Hf<sub>2</sub>Ge (I4/mcm), Cr<sub>Ge</sub> center, 1/8 substitution
functional: r²SCAN
density of states within about 0.4 eV of the Fermi energy: 0.555 states/eV per atom
spin polarization near E<sub>F</sub>: 9.10 %
total spin moment per cell: 4.706 Bohr magnetons
largest single-site spin moment (m<sub>max</sub>): 3.330 Bohr magnetons

NbW2MoSe8 (Cm), neutral Nb-on-W antisite (site 2 of 2), 24-atom cell, from the pure elements
functional: optB88-vdW
remark: doubtful: it includes the strain energy of another functional's geometry
E<sub>form</sub>: -0.83 eV

HgZnTe<sub>2</sub>(100) (Pmn2<sub>1</sub>), 4.4-Å-thick slab
functional: HSE06
calculated E<sub>gap</sub>: 2.46 eV

Sr<sub>2</sub>H<sub>3</sub>NO<sub>6</sub> (P-62m), Ca<sub>Sr</sub> center, 1/4 substitution
functional: r²SCAN
a-axis lattice constant: 6.536 Å
lattice constant c: 3.499 Å
⟨d<sub>NN</sub>⟩ (dopant site, 15-fold coordination): 2.667 Å
relative change in mean atomic volume: -3.385 %

ZrBr<sub>2</sub>I<sub>2</sub> (P-1), Ta<sub>Zr</sub> center, 1/6 substitution
functional: DD-r2SCANH
calculated ε(lowest unoccupied) − ε(highest occupied): 2.409 eV
total spin moment per cell: 1 Bohr magnetons
largest single-site spin moment (m<sub>max</sub>): 0.744 Bohr magnetons

RuNi(11-20) (P3m1), 5.3-Å-thick slab
functional: HSE06
remark: doubtful
workfunction: 4.22 eV

Ge<sub>3</sub>Sb<sub>2</sub>Se<sub>3</sub>Te<sub>3</sub> (P1), V<sub>Te</sub><sup>×</sup> center (next to 6 Sb), 33-atom supercell, elemental reference states
functional: r2SCAN+rVV10
remark: doubtful: it includes the strain energy of another functional's geometry
E<sub>form</sub>: 1.53 eV

Nb5C2 (C2/c)
functional: vdW-DF-cx
density of states within about 0.4 eV of the Fermi energy: 0.655 states/eV per atom